crystal & case & functional & remark & tantalum 4f7/2 core-electron binding energy shift (ΔCEBE) from the same level in the substrate [eV] \\
\hline
bare cubic TaN(100), distorted & surface Ta atom (bonded to 5 N, and to 2 C of the adsorbate; 0.1 Å below the adsorbate-free surface's top heavy atom; one of 2 alike) beside intact adsorbed dicobalt hexacarbonyl tert-butylacetylene, coverage 0.65 per nm² & PBEsol ΔSCF on r2SCAN+rVV10 geometries & its lab check passed, but had no case like this; the thin slab distorts; the surface is metastable, as it has a lower form; a lower magnetic state wasn't used; partly dissociated, with a bond stretched by over 18%; the slab is probably too thin, so it may be 0.4 eV off & -0.16 \\